Calculated properties

We ran HSE06 on In-site Sn (SnIn) in intermetallic Np2Pd2In (No. 127) (1 in 6) (remark: not the ground state) and found that its largest atomic spin magnetic moment is 3.647 μB.

We ran HSE06+D3(BJ) on neutral H in an interstitial position (H_{i}) in hafnium titanium tin sulfide (Hf2TiSnS8) (No. 156) (36-atom cell, from the pure elements) (remark: doubtful: it includes the strain energy of another functional's geometry) and found that its E_form is 1.00 eV.